First-principles data

crystal	space group	system	theory	result
NaAsF6	-	(001) film, about 8 Å thick (on the ordered crystal's own axes), with Cl for the outermost F	PBEsol	ionization potential 8.14 eV
TaNbO5	Pmc21	neutral Nb-on-Ta antisite, 28-atom cell	PBE	mean outward shift of the defect site's first shell of neighbours -0.002 Å; largest shift of a host atom 0.020 Å